Calculated properties

Cs2PtS2 (Immm); r²SCAN; computed E<sub>g</sub>: 1.5 eV
Bi<sub>2</sub>GeI<sub>2</sub> (R-3m); optB86b-vdW; computed E<sub>g</sub>: 0.1 eV
Li2MoO3(OH)2 (Cc); r²SCAN+rVV10; computed E<sub>g</sub>: 3.2 eV
LiTi<sub>2</sub>N<sub>3</sub> (Immm); r²SCAN; computed E<sub>g</sub>: 0.5 eV
SiAsCl (Pmn2<sub>1</sub>); HSE06; computed E<sub>g</sub>: 3.0 eV
Cs<sub>2</sub>S<sub>2</sub> (Immm); G0W0 with spin-orbit coupling; computed E<sub>g</sub>: 3.9 eV
frankdicksonite (BaF<sub>2</sub>); HSE06; computed E<sub>g</sub>: 8.8 eV [measured: band gap = 10.5 eV]
KGeBrCl2 (Pnma); HSE06; computed E<sub>g</sub>: 3.9 eV
BaCaAs<sub>2</sub>O<sub>7</sub> (P2<sub>1</sub>/c); HSE06; computed E<sub>g</sub>: 5.8 eV
Li<sub>3</sub>LaBi<sub>2</sub> (P-3m1); HSE06; computed E<sub>g</sub>: 0.3 eV
GeSb2I2 (R-3m); HSE06; computed E<sub>g</sub>: 1.2 eV
Zr<sub>5</sub>Sn<sub>3</sub>B (P6<sub>3</sub>/mcm); r²SCAN; computed E<sub>g</sub>: 0.0 eV
KNaTiO<sub>3</sub> (C2/c); HSE06; computed E<sub>g</sub>: 5.5 eV
Cs<sub>2</sub>KInCl<sub>6</sub> (C2/m); HSE06; computed E<sub>g</sub>: 5.1 eV
Rb<sub>2</sub>CaH<sub>4</sub> (I4/mmm); HSE06; computed E<sub>g</sub>: 4.4 eV
Na<sub>2</sub>MgSnS<sub>4</sub> (P2/m); G0W0 with spin-orbit coupling; computed E<sub>g</sub>: 2.2 eV